| Crystal | System | Theory | Remark | Result |
|---|---|---|---|---|
| methylated a-SiO2 (SiOCH model) with 2.8 Si-CH3 and 1.4 OH per nm² | reaction O-H* + Hf(MeCp)2Me2 → O-Hf(MeCp)2Me* + CH4 (Hf(MeCp)2Me2 = dimethylbis(methylcyclopentadienyl)hafnium), A = 1.45 nm² per cell | ωB97M-V//r2SCAN+rVV10 | not checked against measurements; one patch of a glass that a learned potential made; the slab may have a lower form | reaction energy from the separated reactants to the adsorbed products -2.87 eV; overall energy change of reaction from isolated reactants to isolated products -2.70 eV; energy required to desorb the gaseous product 0.17 eV |
| the gas-phase ion-pair formation e⁻ + Si(SiCl3)Cl2 → SiCl2⁺ + SiCl3⁻ + e⁻ | - | B2GP-PLYP-D3(BJ)//ωB97X-D3(BJ) | not checked against measurements | reaction threshold energy from thermochemistry at 0 K 8.26 eV |
| polar o-HfO2 with 6.25% of the cations replaced by B and 1.56% of the O sites left vacant as compensation | relaxed lattice parameters and positions (zero stress), one Hf30B2O63 SQS, no configurational averaging | r2SCAN+rVV10 | not checked against measurements | mean optical dielectric constant 4.58 |
| gaseous Nb(OEt)5⁻ | doublet, anion of: pentaethoxoniobium | ωB97X-D3(BJ) | - | shortest Nb–O bond length (central atom to ligand) 1.944 Å; center-to-ligand d_max(Nb–O) 2.044 Å; O-Nb-O bond angle (min.) 87 °; maximum bond angle θ(O-Nb-O) 172 ° |